{"compound": "monoclinic SnI₂O₆F₂", "space_group": "P2₁, #4", "system": "neutral V_I (site 2 of 2), supercell of 44 atoms", "method": "vdW-DF-cx", "total spin magnetic moment of the cell [μB]": 1, "largest local spin magnetic moment μ_spin [μB]": 0.388}
{"compound": "tetragonal HfGeO₄ (hafnium germanate)", "space_group": "I4₁/a, #88", "system": "Y_Hf, 1/4 substitution", "method": "GGA-PBEsol", "total spin magnetic moment of the cell [μB]": 1, "largest local spin magnetic moment μ_spin [μB]": 0.088}